Simulation summary

| Formula | Space group | Case | Theory | Remark | Result |
|---|---|---|---|---|---|
| HfSn2O6 | P-31m | - | DFT (PBEsol) | - | formation energy from the elements -2.25 eV atom⁻¹ |
| ordered Zr1.5Ti1.5C2 | C2 | on the lattice of Zr3Mo3C4 | r2SCAN meta-GGA | - | average nearest-neighbor distance ⟨d_NN⟩ 2.165 Å; average distance from the Ti site to its 4 nearest neighbors 2.188 Å |
| Cu3Au-type CrPt3 | - | +1.5% biaxial strain in the (001) plane | BEEF-vdW | - | lowest ω_opt(Γ) (< 0 if imaginary) 104.2 1/cm |
| Y6InSnC2 | Fm-3m | - | r2SCAN+SOC | - | theoretical band gap 0.00 eV |
| Hf3TaCN3 | P4/mmm | - | HSE06 hybrid DFT | - | theoretical band gap 0.00 eV |
| In2SnS | I-42d | -0.75% biaxial strain in the (001) plane | DFT (PBEsol) | without LO-TO splitting | maximum zone-center phonon frequency (no LO-TO splitting) 229 1/cm |
| NaLi2WO3F3 | R3 | - | AK13 | doubtful | reciprocal of the direction-averaged inverse hole effective mass 5.677 m_e |
| Ba2ZnSeO6 | Fm-3m | - | PBEsol+SOC | - | theoretical band gap 0.00 eV |